crystal & space group & system & method & lowest Γ-point phonon frequency excluding acoustic modes (imaginary reported as negative) [cm-1] \\
\hline
Sn2AsTeSe3 & C2 & - & SevenNet-0 (machine-learned potential) & -64.46 \\
MgLa2Li3Al4 & P-4m2 & - & PBEsol & 71.69 \\
SrPdBr6 & R-3 & - & PET-OMat-S (machine-learned potential) & 44.50 \\
tetragonal Zn$_3$NbAu$_4$ & #123 & - & HISS & 43.39 \\
tetragonal Ru$_4$Pd$_5$ & #139 & - & HSE06 & 90.22 \\
cubic Ca$_2$ZnSi & #225 & - & PBEsol & 116.4 \\
trigonal ZrHfGaC & #156 & - & MACE-MPA-0 (machine-learned potential) & 33.03 \\
MoWRu2Co4 & Amm2 & - & MACE-MPA-0 (machine-learned potential) & 97.31 \\
IrCo2AgAl4 & R-3m & - & MACE-MPA-0 (machine-learned potential) & 78.67 \\
tetragonal K$_2$BaSiSe$_4$ & #121 & - & PBEsol & -33.98 \\
hexagonal LiNi$_5$ & #189 & - & MACE-MPA-0 (machine-learned potential) & 132.7 \\
tetragonal CsNaCd$_2$P$_2$ & #99 & - & MACE-MPA-0 (machine-learned potential) & 43.45 \\
hexagonal Zr$_6$CrSb$_2$ & #189 & - & PET-OMat-S (machine-learned potential) & 72.96 \\
Ag2MgZrSeS3 & Pm & - & PBEsol & 27.23 \\
Pt2Cu3 & I4/mmm & - & SevenNet-0 (machine-learned potential) & 68.99 \\
rhombohedral Ca$_4$As$_2$ClI & #166 & - & PET-OMat-S+D3(BJ) (machine-learned potential) & 46.76 \\
tetragonal ordered Hf$_{0.5}$Zr$_{0.5}$B & #123 & same cell size and shape as HfZrC$_2$ & PET-MAD-S 1.6 (machine-learned potential) & 158.6 \\
trigonal Cr$_4$Mg$_2$CAs & #164 & - & PBEsol & 63.06 \\
orthorhombic CdCu$_2$O$_3$ & #65 & - & MACE-MPA-0 (machine-learned potential) & -157.3 \\
tetragonal CaHfPb$_2$O$_6$ & #99 & - & MACE-MPA-0 (machine-learned potential) & -72.20 \\
tetragonal TiIr$_2$Ga & #139 & - & HSE06 & 119.2 \\
HgCdSTe & R3m & -2% biaxial strain in the (0001) plane & PET-OMat-S (machine-learned potential) & 20.21 \\
cubic Li$_2$PbSi & #216 & - & vdW-DF-cx & 139.5 \\
tetragonal CrRh$_6$Au & #123 & - & SevenNet-l3i5 (machine-learned potential) & 79.71 \\